DFT results

According to transition-state theory on HSE06-D3(BJ)//r2SCAN+rVV10, MoCl5 adsorbed on a full inhibitor layer of (dimethylamino)trimethylsilane (bound by SiMe3(NMe2) + H* → SiC3H9* + C2H7N; 3.1 per nm²), less one molecule per cell, on hydroxylated monoclinic HfO2(-111), with 2.3 terminal OH and 2.3 bridging OH per nm² (1.31 nm² cell, gas at 10 Pa) (remark: not checked against measurements; the reference layer relaxed to a lower form; with estimated vibrations) has a log10 θeq of the intact molecule at 400 °C, neglecting reactions of -3.2. According to transition-state theory on r2SCAN+rVV10, Mo(CO)6 adsorbed on a full inhibitor layer of pivalic acid (bound by tBuCOOH → C5H9O2* + ½ H2; 3.9 per nm²) on clean TiN(100) (supercell area 1.78 nm², p_gas = 10 Pa) (remark: not checked against measurements; its electronic state is in doubt; the reference layer relaxed to a lower form; with estimated vibrations) has a log10 θeq of the intact molecule at 250 °C, neglecting reactions of -9.3. At the transition-state theory on rev-vdW-DF2//r2SCAN+rVV10 level, dimethylbis(methylcyclopentadienyl)hafnium adsorbed on a full inhibitor layer of aniline (bound by aniline → C6H6N* + ½ H2; 5.4 per nm²), less one molecule per cell, on bare Cu(111) surface (supercell area 1.48 nm², p_gas = 10 Pa) (remark: not checked against measurements; with estimated vibrations) shows a log10 θeq of the intact molecule at 250 °C, neglecting reactions of -9.5. At the transition-state theory on rev-vdW-DF2//r2SCAN+rVV10 level, MoO2Cl2 adsorbed on a full inhibitor layer of phenol (bound by phenol + OH* → C6H5O* + H2O; 4.1 per nm²) on amorphous SiO2 with 4.1 OH per nm² (1.45 nm² cell, gas at 10 Pa) (remark: not checked against measurements; one patch of a glass that a learned potential made; the slab has a lower form; with estimated vibrations) shows a log10 θeq of the intact molecule at 400 °C, neglecting reactions of -10.5. According to transition-state theory on rev-vdW-DF2//r2SCAN+rVV10, tris(methylcyclopentadienyl)yttrium adsorbed on bare W(110) (1.13 nm² cell, gas at 10 Pa) (remark: this method missed its lab check on desorption; crowded by its periodic images; the adsorbed molecule has a nearly broken bond) has a log10 θeq of the intact molecule at 250 °C, neglecting reactions of 0.0.